Simulation summary

| Formula | Symmetry | Functional | Result |
|---|---|---|---|
| trigonal PaVP2O8 | P-3m1 | r²SCAN+U | largest sphere-integrated spin magnetisation 2.19 μ_B |
| monoclinic Fe2PSe3 | Pm | r2SCAN | largest sphere-integrated spin magnetisation 1.08 μ_B |
| orthorhombic Ir2AlBa5O11 | Pnma | r2SCAN | largest sphere-integrated spin magnetisation 0.38 μ_B; ΔE (lowest non-altermagnetic order minus lowest altermagnetic order) -12 meV per magnetic atom |
| monoclinic Fe2CsCl8 | C2/m | r²SCAN+U+rVV10 | largest sphere-integrated spin magnetisation 3.81 μ_B |